L21 AlCu$_2$Ti | DFT-r2SCAN | hyperbolic bandwidth 0.00 eV | C*$_{ab}$ 7 | color coordinate L* 68.4 | a* (CIE 1976 L*a*b*) 6 | b* value 4 | minimum plasma energy over polarizations 4.84 eV
SeTa$_2$ (space group C2/m) | DFT-r2SCAN | hyperbolic bandwidth 0.00 eV | C*$_{ab}$ 3 | color coordinate L* 76.3 | a* (CIE 1976 L*a*b*) 0.00 | b* value 3 | minimum plasma energy over polarizations 2.36 eV